ordered K$_{0.5}$Na$_{0.5}$AlSb$_{4}$ (P2$_{1}$/m); phonons at Γ and the response to a field (r2SCAN+rVV10); static permittivity, as AMSET was given it 15.3; polar phonon's effective energy 14 meV
(001) SrNiCo$_{2}$O$_{6}$ surface (Cmcm), spin-paired calculation; r2SCAN+U; surface energy 1.27 J/m2
Ac$_{3}$Os (C2/m); r2SCAN; net moment 0.00 μB/atom
InGe$_{2}$Te$_{4}$ (R$\bar{3}$m), start: r²SCAN; G0W0@r2SCAN; lifetime of electrons at 2 eV by G0W0 13.9 fs; inelastic mean free path of electrons at 2 eV by G0W0 5.6 nm; lifetime of holes at 2 eV by G0W0 4.7 fs; inelastic mean free path of holes at 2 eV by G0W0 2.7 nm; inelastic mean free path of electrons at 5 eV by G0W0 1.4 nm
C$_{12}$H$_{11}$BNF$_{3}$ (P1); r2SCAN+rVV10; volume 9.9 Å³/atom
NdScTe$_{6}$ (Pm); r2SCAN+rVV10; bulk modulus 26 GPa
Ag$_{2}$Sn$_{2}$Ge$_{3}$P$_{6}$ (I$\bar{4}$2m); r2SCAN+rVV10; volume 21.5 Å³/atom
Sc2PS (P4/mmm); r2SCAN; density 3.48 g/cm³; energy above competing phases 2 meV/atom; states at Fermi level 0.34 per eV per atom
Hf$_{2}$CoCuSn$_{2}$ (I$\bar{4}$2d), temperature: 300; Boltzmann equation in r2SCAN; mean lattice thermal conductivity in r2SCAN at 300 K 12.0 W/(m K); lattice thermal conductivity in its worst direction at 300 K by the Boltzmann equation in r2SCAN 11.95 W/(m K); ratio of the best direction's lattice thermal conductivity to the worst's at 300 K by the Boltzmann equation in r2SCAN 1.01; mean width of the phonons, as a share of their frequency, at 300 K by the Boltzmann equation in r2SCAN 0.57 %; share of the lattice thermal conductivity that is tunnelling between modes at 300 K by the Boltzmann equation in r2SCAN 2.33 %
(102) ZnGa$_{2}$ZrN$_{4}$ surface (I$\bar{4}$2m); r2SCAN; ionization energy 4.48 eV
MgGaAl2 (P4/mmm); r2SCAN+rVV10; energy of formation -0.01 eV/atom
AlHfTe$_{3}$ (R$\bar{3}$); HSE06+D3; calculated band gap 0.63 eV